Calculated properties

According to PBE+D4, Mg2KRbF6 (Fm-3m, cubic) has an E_mix (ref. KMgF3 and RbMgF3, both Pm-3m) of 2.183 meV atom⁻¹.